According to DFT-HSE06, Ni migration by the interstitial mechanism in HfSiO4 (I41/amd) (zircon-type, charge +2, unpaired electrons: 2) has an E_mig along [0 0 1] of 0.79 eV.

At the r2SCAN on a learned potential's paths level, O migration by the vacancy mechanism in YScO3 (Ibca) (charge: -2, path: the easiest) shows a diffusion barrier of 0.87 eV.

At the DFT-HSE06 level, diffusion of interstitial titanium in wurtzite beryllium oxide (No. 186) (q=+2, unpaired electrons: 2) shows a migration barrier in the (0 0 1) plane of 1.11 eV.

At the CCSD(T) embedded in RPA+ level, diffusion of interstitial bromine in zinc-blende boron nitride (q=+1) (remark: this method missed its lab check) shows a 3D migration barrier of 5.66 eV.

According to HSE06 on a learned potential's paths, indium vacancy (V_{In}) diffusion in ordered InAs₀.₈₇₅P₀.₁₂₅ (No. 216) (ion charge: 3, path: the easiest) has a diffusion barrier of 1.75 eV.

At the HSE06 on a learned potential's paths level, oxygen vacancy (V_{O}) diffusion in GaInO₃ II (ion charge: -2, path: the easiest) shows a diffusion barrier of 1.30 eV.

At the DFT-r2SCAN level, diffusion of interstitial hydrogen in tetragonal zirconia (No. 137) (q=-1) shows a 3D migration barrier of 1.12 eV.

According to DFT-HSE06, diffusion of interstitial arsenic in bixbyite indium oxide (No. 206) (q=+5) (remark: r2SCAN's barrier changed by -0.31 eV from the smaller supercell to the larger, so it may not be converged in the cell's size; In r2SCAN a form with the displaced host atom further from the guest, or the host further rearranged, lies up to 0.2 eV below the lowest compact form) has a 3D migration barrier of 1.26 eV.

At the DFT-HSE06 level, diffusion of interstitial titanium in zinc-blende ZnS (q=+2, unpaired electrons: 2) (remark: this method missed its lab check) shows a 3D migration barrier of 1.22 eV.

According to DFT-HSE06, diffusion of interstitial copper in rutile germanium dioxide (q=+2, unpaired electrons: 1) (remark: this method missed its lab check) has a migration energy Em parallel to [0 0 1] of 0.39 eV.

At the DFT-r2SCAN level, Sb migration by the interstitial mechanism in Si3N4 (P63/m) (β-phase, charge -1) shows an E_mig along [0 0 1] of 0.01 eV.

According to RPA+ on r2SCAN's orbitals, diffusion of interstitial chlorine in cadmium telluride (q=+1) (remark: this method missed its lab check) has a 3D migration barrier of 0.66 eV.

At the DFT-r2SCAN level, diffusion of interstitial beryllium in fluorite-type calcium fluoride (No. 225) (q=+2) shows a 3D migration barrier of 0.94 eV.

At the RPA+ on HSE06's orbitals level, diffusion of interstitial lithium in diamond-cubic carbon (q=+1) shows a 3D migration barrier of 1.92 eV.

At the DFT-HSE06 level, diffusion of interstitial zirconium in 4H-silicon carbide (No. 186) (q=+4) shows a migration barrier in the (0 0 1) plane of 1.85 eV.

According to r2SCAN on a learned potential's paths, rhenium vacancy (V_{Re}) diffusion in hcp rhenium (path: the easiest) has a diffusion barrier of 1.09 eV.

According to r2SCAN on a learned potential's paths, diffusion of interstitial strontium in cubic strontium titanate (No. 221) (ion charge: 2, path: the easiest) has a diffusion barrier of 1.27 eV.

At the DFT-HSE06 level, diffusion of interstitial manganese in zinc selenide (q=+1, unpaired electrons: 4) (remark: this method missed its lab check) shows a 3D migration barrier of 0.41 eV.

At the DFT-r2SCAN level, La migration by the vacancy mechanism in AlN (P63mc) (wurtzite, on Al's site, paired with a vacancy of Al, charge -3) shows a migration barrier in the (0 0 1) plane of 3.27 eV and a 3D migration energy Em (upper bound) of 3.57 eV.

According to RPA+ on r2SCAN's orbitals, diffusion of interstitial zirconium in indium phosphide (q=+4) has a 3D migration barrier of 2.43 eV.

According to DFT-HSE06, hafnium vacancy (V_{Hf}) diffusion in monoclinic hafnium oxide (q=-4) (remark: not checked against measurements) has a hopping barrier ΔEm for the second-shortest site-to-site jump (3.42 Å) of 3.15 eV.

According to DFT-r2SCAN, the tin–vacancy pair moving on the aluminum sublattice in corundum alumina (q=-2) (remark: 1 of the search's elastic bands or relaxations gave no result, which could hide a lower path; this method missed its lab check) has a migration barrier in the (0 0 1) plane of 2.40 eV.

At the DFT-r2SCAN level, the indium–vacancy pair moving on the titanium sublattice in hcp titanium (No. 194) shows a migration barrier in the (0 0 1) plane of 0.69 eV, a highest transition state energy for dopant hopping of 0.60 eV, a 3D migration energy Em (upper bound) of 0.81 eV, an Arrhenius activation energy for diffusion of 2.86 eV, a monovacancy formation energy of 2.34 eV and a solute–vacancy binding energy Eb (Eb > 0 for attraction) of 0.17 eV.

At the r2SCAN on a learned potential's paths level, Ga migration by the vacancy mechanism in wolframite-type GaTaO4 (P2/c) (charge: 3, path: the easiest) shows a diffusion barrier of 2.29 eV.